the reaction MoH2Cp2* → MoHCp2* + H* on Mo(110) precovered with 11.4 H per nm² (surface cell area 1.75 nm²) was studied in optB88-vdW//rev-vdW-DF2 (remark: the same calculation in rev-vdW-DF2 missed its lab check on clean surfaces' barriers), where its energy of the transition state relative to the gas-phase reactant equals -3.22 eV and its energy of the transition state less that on the clean surface, both relative to the gas equals 1.06 eV.